Task: estimate the PBE+D3(BJ) result for GeSSe (P3m1) (uniaxial [1-100] strain of +1%, laterally clamped).
Answer: calculated E_gap 0.00 eV

When unstrained TaN (ε, hexagonal B35) is measured, the band gap is 0 eV (a metal, no gap).
Task: estimate the LAK result for θ-TaN (P-6m2) ((0001) biaxial strain, ε = -3%).
Answer: calculated E_gap 0.00 eV